amorphous GaZnO_x (Ga/Zn = 1/2), O atom (neighbours Ga at 1.83 Å (which has 4 O), Ga at 1.87 Å (4 O), Zn at 2.03 Å (4 O)), non-defective cell, melt-quench realization 6 by r2SCAN ΔSCF (remark: not checked against measurements; a learned potential made the glass) => O 1s chemical shift in binding energy, referenced to the average of all O sites in the defect-free film 0.57 eV
amorphous InGaO_x (In/Ga = 1/1), O atom (of a hydroxyl; neighbours Ga at 1.83 Å (which has 4 O), In at 2.16 Å (6 O), In at 2.26 Å (7 O); H at 1.110 Å; 1.11 Å from the defect) at interstitial H (charge +1; as a hydroxyl; nearest metals Ga at 2.4 Å, Ga at 2.5 Å, In at 2.6 Å, In at 2.6 Å and In at 2.7 Å) by r2SCAN ΔSCF (remark: a learned potential made the glass; without the cell's charged background, about 0.2 eV higher per unit of positive charge) => O 1s chemical shift in binding energy, referenced to the average of all O sites in the defect-free film 0.79 eV
amorphous InGaZnO4 with 6.9 OH groups/nm², O atom (in C4H11O3Si; bonded to C and Si) of the adsorbed product of the step O-Si(OEt)3* + H2O → O-Si(OH)(OEt)2* + EtOH (earlier: Si(OEt)4 binds at O-H and loses OEt as EtOH), at a coverage of 0.86/nm² by r2SCAN ΔSCF on r2SCAN+rVV10 geometries (remark: not checked against measurements; one small patch, and a learned potential made the glass; the surface is metastable, as it has a lower form; the product may have lower forms) => shift in oxygen 1s binding energy from that of oxygen bonded to carbon and silicon in tetraethoxysilane vapour -1.14 eV, initial-state part of the O 1s shift (relative to O bonded to C and Si in gaseous Si(OEt)4) -0.36 eV, final-state (screening) part of the O 1s shift (relative to O bonded to C and Si in gaseous Si(OEt)4) -0.78 eV
a-Al2O3-coated a-InGaZn4O7, O atom (bonded to 3 Al at 1.76 to 1.80 Å; 1.9 Å into the amorphous Al2O3 from the interface) in a stack by r2SCAN ΔSCF on HSE06 geometries (remark: atoms' shifts narrowly missed their lab check; one small model of the interface) => O 1s CLS vs. mean BE inside a-Al2O3 0.83 eV
β-Si3N4(0001) carrying 6.0 F nm⁻² and 6.0 NH nm⁻², O atom (bonded to C and Hf; accepting an H bond from N; one of 4 alike) of intact adsorbed Hf(OMe)4, at a coverage of 0.67/nm² by r2SCAN ΔSCF on r2SCAN+rVV10 geometries (remark: not checked against measurements; at best metastable, as a reacted form is lower) => O 1s core-electron binding energy shift (ΔCEBE) relative to O bonded to both C and Hf in gas-phase tetramethoxyhafnium -0.57 eV, initial-state part of the O 1s shift (relative to O bonded to C and Hf in gaseous Hf(OMe)4) 0.35 eV, final-state (screening) part of the O 1s shift (relative to O bonded to C and Hf in gaseous Hf(OMe)4) -0.92 eV
amorphous HfO2 on amorphous SiO2, O atom (bonded to 1 H at 0.97 Å and 3 Hf at 2.18 to 2.33 Å; bonded to the added H; 3.2 Å into the amorphous HfO2 from the interface) at interstitial H (charge +1; 4.0 Å into the amorphous HfO2 from the interface) in a stack by HSE06 ΔSCF (remark: atoms' shifts narrowly missed their lab check; one small model of the interface; includes a wider rearrangement of the stack) => O 1s core-level shift with respect to the mean binding energy in the interior of a-HfO2 without the defect 2.22 eV
beta-Ga2O3, Hg at the Ga position (HgGa), charge -1, on the Ga site with 6 O at 1.94 to 2.07 Å, atom: O with 2 Ga at 1.80 Å and 1 Hg at 2.19 Å, 2.2 Å from the defect by PBEsol ΔSCF on r2SCAN geometries (remark: such values missed their lab check) => ΔEB(O 1s) relative to the same site in the perfect lattice -0.96 eV, O 1s binding energy minus its site-averaged value in the defect-free lattice -0.85 eV
ordered Hf0.5Zr0.5O2 in Pc, No. 7, defect pair of La at the Zr position and H in an interstitial position (La_Zr–H_i), polar orthorhombic phase, Hf and Zr in alternate (001) planes, charge 0, atom: O with 1 Hf at 2.02 Å, 1 Zr at 2.07 Å and 1 La at 2.21 Å, 2.2 Å from the defect by HSE06 ΔSCF on r2SCAN geometries (remark: such values missed their lab check) => ΔEB(O 1s) relative to the same site in the perfect lattice -0.27 eV, O 1s binding energy minus its site-averaged value in the defect-free lattice -0.51 eV
amorphous InGaO_x (In/Ga = 2/1), O atom (neighbours In at 2.16 Å (which has 5 O), In at 2.17 Å (5 O), In at 2.21 Å (5 O), In at 2.31 Å (6 O); 2.88 Å from the defect) at an O vacancy holding two H (charge 0; as two H on metals; the missing O was bonded to 4 In; nearest metals In at 2.2 Å, In at 2.2 Å, In at 2.3 Å, In at 2.4 Å and Ga at 3.7 Å) by LAK ΔSCF on r2SCAN geometries (remark: not checked against measurements; a learned potential made the glass) => O 1s chemical shift in binding energy, referenced to the average of all O sites in the defect-free film 0.40 eV
amorphous In-Zn oxide (In:Zn = 1:5), O atom (neighbours Zn at 1.99 Å (which has 4 O), Zn at 2.02 Å (4 O), Zn at 2.05 Å (4 O), Zn at 2.20 Å (4 O)), defect-free, quenched sample 5 by r2SCAN ΔSCF (remark: not checked against measurements; a learned potential made the glass) => O 1s chemical shift in binding energy, referenced to the average of all O sites in the defect-free film -0.15 eV
amorphous Ga-Zn oxide (Ga:Zn = 5:1), O atom (neighbours Ga at 1.78 Å (which has 4 O), Zn at 1.95 Å (5 O), Zn at 1.97 Å (4 O); 3.54 Å from the defect) at an O vacancy (charge 0; the missing O was bonded to 3 Ga and 1 Zn; nearest metals Ga at 1.6 Å, Ga at 1.8 Å, Ga at 2.1 Å, Zn at 2.7 Å and Ga at 3.5 Å) by HSE06 ΔSCF on r2SCAN geometries (remark: not checked against measurements; a learned potential made the glass) => O 1s chemical shift in binding energy, referenced to the average of all O sites in the defect-free film -0.91 eV
amorphous Ga-Zn oxide (Ga:Zn = 2:1), O atom (neighbours Ga at 1.86 Å (which has 4 O), Zn at 1.95 Å (3 O), Zn at 2.10 Å (4 O), Zn at 2.13 Å (4 O); 2.48 Å from the defect) at an O vacancy holding one H (charge +1; as H on metal; the missing O was bonded to 2 Ga and 1 Zn; nearest metals Zn at 1.9 Å, Ga at 2.0 Å, Ga at 2.5 Å, Ga at 3.1 Å and Ga at 3.2 Å) by r2SCAN ΔSCF (remark: not checked against measurements; a learned potential made the glass; without the cell's charged background, about 0.2 eV higher per unit of positive charge) => O 1s chemical shift in binding energy, referenced to the average of all O sites in the defect-free film 0.55 eV
fluorinated (001) surface of monoclinic HfO2 with a bridging F coverage of 7.6 nm⁻², O atom (bonded to H and C; donating an H bond to O) of intact adsorbed acetylacetone (enol), at a coverage of 0.95/nm² by PBEsol ΔSCF on r2SCAN+rVV10 geometries (remark: not checked against measurements; one of several forms of this termination; the surface is metastable, as it has a lower form) => ΔEB(O 1s) relative to O bonded to H and C in the free Hacac molecule 0.83 eV
amorphous In-Ga-Zn oxide (In:Ga:Zn = 2:1:1), O atom (neighbours Ga at 1.85 Å (which has 4 O), Ga at 1.95 Å (4 O), In at 2.19 Å (6 O), Zn at 2.29 Å (4 O)), defect-free, quenched sample 8 by LAK ΔSCF on r2SCAN geometries (remark: not checked against measurements; a learned potential made the glass) => O 1s chemical shift in binding energy, referenced to the average of all O sites in the defect-free film 1.01 eV
amorphous GaZnO_x (Ga/Zn = 1/1), O atom (neighbours Ga at 1.88 Å (which has 4 O), Zn at 2.01 Å (4 O), Zn at 2.04 Å (4 O), Zn at 2.07 Å (4 O); 3.14 Å from the defect) at an O vacancy (charge +2; the missing O was bonded to 2 Ga and 1 Zn; nearest metals Ga at 3.0 Å, Zn at 3.0 Å, Ga at 3.0 Å, Ga at 3.0 Å and Ga at 3.7 Å) by HSE06 ΔSCF on r2SCAN geometries (remark: not checked against measurements; a learned potential made the glass; includes a lasting rearrangement of the glass; without the cell's charged background, about 0.2 eV higher per unit of positive charge) => O 1s chemical shift in binding energy, referenced to the average of all O sites in the defect-free film 0.50 eV
amorphous Al2O3 on amorphous InGa3Zn2O8, O atom (bonded to 3 Ga at 1.89 to 2.09 Å and 1 In at 2.41 Å; 2.3 Å from the defect's centre; 6.5 Å into the amorphous InGa3Zn2O8 from the interface) at an O vacancy (charge 0; 6.5 Å into the amorphous InGa3Zn2O8 from the interface) in a stack by PBEsol ΔSCF on HSE06 geometries (remark: atoms' shifts narrowly missed their lab check; one small model of the interface) => defect-induced shift in the O 1s binding energy of the same atom -0.14 eV, contribution of initial-state effects to the oxygen 1s XPS shift compared with the same atom without the defect 0.27 eV, final-state relaxation contribution to the O 1s BE shift vs. the same atom with no defect -0.41 eV
amorphous InGaO_x (In/Ga = 3/1), O atom (neighbours Ga at 1.97 Å (which has 5 O), Ga at 2.05 Å (6 O), In at 2.33 Å (6 O), In at 2.33 Å (6 O)), non-defective cell, melt-quench realization 6 by r2SCAN ΔSCF (remark: not checked against measurements; a learned potential made the glass) => O 1s chemical shift in binding energy, referenced to the average of all O sites in the defect-free film -0.43 eV
amorphous InGaZnO_x (In/Ga/Zn molar ratio 10/1/1), O atom (neighbours Zn at 1.86 Å (which has 3 O), In at 2.12 Å (4 O), In at 2.15 Å (6 O); 2.6 Å from the defect) at an O vacancy with one H 2.6 Å away (charge -1; as H on metal; the missing O was bonded to 3 In; the metals nearest to the vacant site are In at 1.9 Å, In at 2.2 Å, In at 2.3 Å, In at 2.9 Å and Zn at 3.2 Å) by r2SCAN ΔSCF (remark: not checked against measurements; a learned potential made the glass; it may ionize in a larger cell; metals trap two of the electrons, and in HSE06 such forms are almost never as stable as charge +1; without the cell's charged background, about 0.2 eV higher per unit of positive charge) => O 1s chemical shift in binding energy, referenced to the average of all O sites in the defect-free film -0.63 eV
Hf0.5Zr0.5O2/SiO2 on Si(001), O atom (bonded to 2 Si at 1.60 to 1.62 Å with an angle of 131°; 5.0 Å from the defect's centre; 2.5 Å into the amorphous SiO2 from the SiO2/Hf0.5Zr0.5O2 interface nearest the channel's lower face) at an O vacancy (charge +2; 0.9 Å into the amorphous Hf0.5Zr0.5O2 from the SiO2/Hf0.5Zr0.5O2 interface nearest the channel's lower face) in a stack by HSE06 ΔSCF (remark: atoms' shifts narrowly missed their lab check; one small model of the interface; includes a wider rearrangement of the stack; atoms move off their sites) => shift in the oxygen 1s binding energy from its average in the interior of the amorphous SiO2 on the channel's upper face in the structure without the defect 0.04 eV
4H-SiC in P63mc, Mg on Si's site next to interstitial O, 4H polytype, charge 0, on the C site with 4 Si at 1.88 to 1.90 Å and the Si site with 4 C at 1.88 to 1.89 Å, atom: O with 1 C at 1.32 Å, 1 Si at 1.67 Å and 1 Mg at 1.97 Å, part of the defect by PBEsol ΔSCF on r2SCAN geometries (remark: such values missed their lab check; less sure, as charge may have moved towards the hole) => O 1s binding energy minus that of oxygen substituting for carbon in charge state +2 -1.06 eV
amorphous In-Ga-Zn oxide (In:Ga:Zn = 3:2:1), O atom (neighbours In at 2.01 Å (which has 5 O), In at 2.11 Å (5 O), In at 2.19 Å (5 O); 2.63 Å from the defect) at an O vacancy (charge +2; the missing O was bonded to 3 In and 1 Ga; nearest metals In at 2.3 Å, In at 2.4 Å, Ga at 2.4 Å, In at 2.5 Å and Ga at 3.7 Å) by LAK ΔSCF on r2SCAN geometries (remark: not checked against measurements; a learned potential made the glass; without the cell's charged background, about 0.2 eV higher per unit of positive charge) => O 1s chemical shift in binding energy, referenced to the average of all O sites in the defect-free film 0.28 eV
Al2O3/4H-SiC(0001) stack, O atom (bonded to 3 Al at 1.77 to 1.86 Å; 3.1 Å from the defect's centre; 3.0 Å into the amorphous Al2O3 from the interface at the Si face (0001) of 4H-SiC) at an O vacancy (charge +2; 2.9 Å into the amorphous Al2O3 from the interface at the Si face (0001) of 4H-SiC) in a stack by HSE06 ΔSCF (remark: atoms' shifts narrowly missed their lab check; one small model of the interface; includes a wider rearrangement of the stack; atoms move off their sites) => O 1s core-level shift with respect to the mean binding energy in the interior of a-Al2O3 without the defect 0.65 eV
bare Cu(111), O atom (in C4CoO4; bonded to C; O-C 1.14 Å; one of 2 alike) of reacted Co2(CO)8 (split into 2 × C4CoO4 (on Cu)), coverage 1.14 per nm² by r2SCAN ΔSCF on r2SCAN+rVV10 geometries (remark: not checked against measurements; other products may be lower; a charge-transfer final state, so the main line may lie higher) => ΔEB(O 1s) + Φ(adsorbate-free surface), relative to the average over 6 O bonded to C in gaseous Co2(CO)8 -2.06 eV, final-state (screening) part of the O 1s shift (relative to O bonded to C in gaseous Co2(CO)8, a mean over 6 such atoms, after adding the adsorbate-free surface's work function) -1.79 eV
amorphous In-Ga-Zn oxide (In:Ga:Zn = 1:1:2), O atom (neighbours Ga at 1.98 Å (which has 4 O), In at 2.06 Å (6 O), In at 2.09 Å (5 O); 2.55 Å from the defect) at interstitial H (charge -1; as H on metal; nearest metals Zn at 1.6 Å, Ga at 1.7 Å, Ga at 3.5 Å, In at 3.5 Å and In at 3.6 Å) by r2SCAN ΔSCF (remark: not checked against measurements; a learned potential made the glass; usually not the lowest form at this charge; without the cell's charged background, about 0.2 eV higher per unit of positive charge) => O 1s chemical shift in binding energy, referenced to the average of all O sites in the defect-free film -0.48 eV